Calculated properties

T2-MgAl2C2
functional: HSE06+D3
calculated smallest direct gap: 3.90 eV
volumetric mass density: 3.11 g/cm³
energy relative to competing phases: -59 meV/atom

In7AlSb8(110) surface (F-43m)
functional: r2SCAN
remark: on the In3AlSb4 side of (110), nearest to Al
energy barrier for dissociating gaseous H2 on the surface (r²SCAN): 0.94 eV
TS energy for H2 bond scission calculated with the r2SCAN meta-GGA: 0.94 eV